Crystal & Symmetry & System & Functional & Result & experimental value \\
\hline
trizirconium tetranitride & Cmmm & - & DFT (r2SCAN) & bulk elastic modulus 197 GPa & Zr3N4 (cubic (c-Zr3N4), I-43d): bulk modulus = 219 GPa \\
LiNbO3-type magnesium metagermanate (10-10) & - & - & DFT (r2SCAN) & E$_{surf}$ 1.58 J m⁻² & - \\
HP$_{2}$O$_{3}$ & P1 & - & DFT (r2SCAN) & ΔE$_{f}$ -1.52 eV per atom & - \\
Zn2GaPN4 & Pc & - & DFT (r2SCAN) & ΔE$_{f}$ -0.61 eV per atom & - \\
MnFeNi$_{4}$Rh$_{2}$ & I4/mmm & - & DFT (r2SCAN) & bulk elastic modulus 198 GPa & - \\
MgZrF6 & P312 & - & DFT (r2SCAN) & V/N 13.2 Å³ per atom & - \\
YSiO & Cmcm & - & DFT-PBEsol & density 4.33 g/cm³; formation energy ΔE$_{cp}$ relative to the most competing phases 185 meV atom⁻¹; N(E$_{F}$) 0.28 per eV per atom & - \\
Ti$_{3}$WC$_{4}$ & P6$_{3}$/mmc & temperature: 300 & Boltzmann equation in PET-MAD, on a structure that the potential relaxed and DFT didn't & mean ratio of phonon linewidth to phonon frequency at 300 K from the Boltzmann equation with MLIP force constants 0.58 %; coherence fraction κ$_{C}$/κ$_{L}$ at 300 K (MLIP, BTE) 0.98 %; four-phonon scattering fraction for heat-carrying phonons at 300 K (BTE, MLIP) 5.4 %; phonon mean free path at 50% cumulative lattice thermal conductivity at 300 K (BTE, machine-learning potential) 39.2 nm & - \\
WTeSe & C2/m & - & rev-vdW-DF2 & ΔE$_{f}$ -0.30 eV per atom & - \\
monoclinic Pb8Tb18TiI18 & Cm, no. 8 & - & r²SCAN+rVV10 & ΔE$_{f}$ -1.17 eV per atom & - \\
PtW2N3 & P-6m2 & (11-20) surface & DFT (r2SCAN) & E$_{surf}$ 2.71 J m⁻² & - \\
KBa$_{7}$Sc$_{4}$Nb$_{4}$O$_{24}$ (110) & P-43m & - & DFT (r2SCAN) & E$_{surf}$ 1.38 J m⁻² & - \\
SrAg2GeSe4 & I222 & - & hybrid DFT (HSE06) & theoretical bandgap 0.73 eV & - \\
Y$_{5}$BiSb$_{4}$ & I4/m & - & DFT (r2SCAN) & net spin moment 0.00 Bohr magnetons per atom & - \\
neodymium(III) arsenate & P2$_{1}$/c & - & DFT (r2SCAN) & V/N 13.3 Å³ per atom & - \\
WSi2O7 & P4bm & - & hybrid DFT (HSE06) & theoretical smallest valence-to-conduction band separation at the same k-point 4.85 eV & - \\
Sc$_{2}$TiAl$_{6}$ & I4$_{1}$/amd & point defect $\mathrm{H_{i}}$ & DFT (r2SCAN) & E$_{b}$ of one added H atom -0.14 eV; relaxation volume of one H interstitial 2.1 Å³; H-induced change in net cell magnetic moment (one atom added) 0.33 μB & - \\
Mn$_{5}$Ga$_{2}$Ge & P4/mmm & - & DFT (r2SCAN) & bulk elastic modulus 86 GPa & - \\
Ga2GeO5 & Pnnm & - & r²SCAN, with faces that a learned potential relaxed and DFT didn't & 5 nm particle formation energy from slabs optimized with a machine learning potential rather than DFT -1.877 eV per atom & - \\
Al$_{2}$C (20-21) & P6$_{3}$/mmc & - & DFT (r2SCAN) & E$_{surf}$ 1.58 J m⁻² & - \\
ZnGaAlGeN$_{4}$ & I-4 & - & hybrid DFT (HSE06) & theoretical bandgap 3.69 eV & - \\
gadolinium ferrite & Pnma & - & DFT (r2SCAN) & bulk elastic modulus 190 GPa & bulk modulus = 182 GPa (GdFeO3-type perovskite, isothermal, from high-pressure compression) \\
Zr15WO9N16 & R3 & neutral N vacancy & DFT (r2SCAN) & change in net magnetic moment per vacancy 3 μB & - \\
CdAlBS4 & I-4 & - & r²SCAN+rVV10 & V/N 20.2 Å³ per atom & - \\